A neutral molybdenum-site vacancy (V_{Mo}) (site 1 of 2) in orthorhombic ReMo2NbS8 (space group Pmm2, No. 25) (supercell of 24 atoms) was studied in r2SCAN meta-GGA, where its D(E) averaged from about 0.4 eV below to about 0.4 eV above E_F equals 0.571 states/eV per atom.

Within DFT (PBEsol), sulfur at the boron position (S_{B}) in hexagonal Fe7B3 (space group P63mc, No. 186) (1 of 12 replaced) is found to have a D(E) averaged from about 0.4 eV below to about 0.4 eV above E_F of 0.854 states/eV per atom, a spin polarisation near the Fermi level of -14.99 %, a total spin moment per cell of 48.27 μB and a maximum local spin moment of 1.963 μB.

Within MS-PBEl, tantalum at the titanium position (Ta_{Ti}) in MAX-phase GaTi2C (1 of 16 replaced) is found to have a D(E) averaged from about 0.4 eV below to about 0.4 eV above E_F of 0.351 states/eV per atom.

A neutral nickel-site vacancy (V_{Ni}) (site 2 of 2) in rhombohedral RuNi2CaO6 (space group R3, No. 146) (supercell of 40 atoms) was studied in r²SCAN+rVV10, where its D(E) averaged from about 0.4 eV below to about 0.4 eV above E_F equals 0.160 states/eV per atom, its spin polarisation near the Fermi level equals 52.21 %, its total spin moment per cell equals 20 μB and its maximum local spin moment equals 1.658 μB.

Within r2SCAN meta-GGA, copper at the tantalum position (Cu_{Ta}) in gamma′-Co3Ta (1 of 8 replaced) is found to have a D(E) averaged from about 0.4 eV below to about 0.4 eV above E_F of 0.679 states/eV per atom, a spin polarisation near the Fermi level of -82.43 %, a total spin moment per cell of 18.3 μB and a maximum local spin moment of 1.231 μB.

Antimony at the selenium position (Sb_{Se}) (site 6 of 7) in trigonal ordered HfSe1.75Te0.25 (space group P3m1, No. 156) (1 of 21 replaced) was studied in rev-vdW-DF2, where its D(E) averaged from about 0.4 eV below to about 0.4 eV above E_F equals 0.222 states/eV per atom.

tetragonal Nb3ZrC2N2 (space group P4/mmm, No. 123) was studied in OFR2, where its D(E) averaged from about 0.4 eV below to about 0.4 eV above E_F equals 0.403 states/eV per atom.

Aluminum at the silicon position (Al_{Si}) in hexagonal Ni3Mn2Si (space group P63/mmc, No. 194) (1 of 6 replaced) was studied in HSE06 hybrid DFT, where its D(E) averaged from about 0.4 eV below to about 0.4 eV above E_F equals 0.327 states/eV per atom, its spin polarisation near the Fermi level equals -0.32 %, its total spin moment per cell equals 55.97 μB and its maximum local spin moment equals 4.235 μB.